Computed values

rhombohedral intermetallic Ag₂Cu₂Al₃ [R3m, no. 160], Ni on the Cu site (next to 6 Al and 6 Cu), 1 out of 8 / PBEsol / electronic density of states near the Fermi level (within about 0.4 eV): 0.301 states/eV per atom
tetragonal intermetallic TaRu₅Al₄ [P4/mmm, no. 123], Ir on the Ru site (next to 4 Al, 6 Ru and 4 Ta), 1 out of 20 / r2SCAN / electronic density of states near the Fermi level (within about 0.4 eV): 0.497 states/eV per atom
cubic strontium tantalum oxide Sr₃Ta₄O₁₂ [Im3̄, no. 204], neutral O vacancy defect, supercell size: 38 atoms / TASK / electronic density of states near the Fermi level (within about 0.4 eV): 0.187 states/eV per atom
SrRu2GeAs [I4mm], Fe substituting for Ru, 1 in 10 / PBEsol / electronic density of states near the Fermi level (within about 0.4 eV): 0.542 states/eV per atom